DFT results

Sr2ZrSnO6 (space group Pm) was studied in r²SCAN+rVV10, where its volume per atom equals 18 Å³ per atom.
AgRhS2 (space group P-3m1) was studied in PBEsol, where its formation enthalpy equals -0.3 eV atom⁻¹.
Within r2SCAN, Na3HCl2 (space group P-3m1) (remark: without LO-TO splitting) is found to have a maximum zone-center phonon frequency (no LO-TO splitting) of 717 cm^-1.
Within LDA, ZrTi7N4 (space group Imm2) (remark: doubtful: it includes the strain energy of another functional's geometry) is found to have a mixing energy relative to Zr2N and Ti2N in the P42/mnm structure of 31.23 meV atom⁻¹.
Within PBEsol, Cu2GeO2 (space group C2/c) is found to have a compression modulus of 73 GPa.
TiVCN (space group P4mm) was studied in MACE-MPA-0 (machine-learned potential), where its lowest Γ-point phonon frequency excluding acoustic modes (imaginary reported as negative) equals 125.6 cm^-1.
Within rev-vdW-DF2, RbKAuAs (space group P21/m) is found to have an electron band mass of 0.31 m_0.
Ru3Zn (space group P4/mmm) was studied in LDA (remark: doubtful: it includes the strain energy of another functional's geometry), where its formation enthalpy equals 0.1 eV atom⁻¹.
Within r2SCAN, Cs3KH3Br (space group Pmmm) (remark: doubtful: the cell and its end members may not have kept one structure) is found to have a mixing energy relative to Cs4H3Br and K4H3Br in the Pmmm structure of 24.60 meV atom⁻¹.
HgSnS (space group P3m1) was studied in LDA, where its volume per atom equals 23 Å³ per atom.
BaLaRu2Ge2 (space group P4mm) was studied in PBEsol, where its volume per atom equals 24 Å³ per atom.
HfMoInN (space group P-3m1) was studied in PBEsol, where its compression modulus equals 167 GPa.
Within PBEsol, Sc9Ni2Pd (space group Immm) is found to have a D(E) averaged from about 0.4 eV below to about 0.4 eV above EF of 1.063 states/eV per atom, a shear modulus (VRH average) of 41.64 GPa, a polycrystalline Young's modulus (Hill) of 104.8 GPa, a highest zone-center phonon frequency of the computed cell of 252.4 cm^-1, a mixing energy relative to Sc3Ni and Sc3Pd in the Immm structure of 4.341 meV atom⁻¹ and a Poisson's ratio (Hill) of 0.259.
Within r2SCAN, half-Heusler TiPtGe (uniaxially strained by +1.5% along [110], zero transverse strain) (remark: without LO-TO splitting) is found to have a maximum zone-center phonon frequency (no LO-TO splitting) of 243 cm^-1.
Within SCAN+rVV10, HfPt2S2Se4 (space group C2/m) is found to have a formation enthalpy of -0.9 eV atom⁻¹.
V2Os (space group P-3m1) (on the lattice of Nb2Os) was studied in PBEsol, where its calculated energy gap equals 0.0 eV.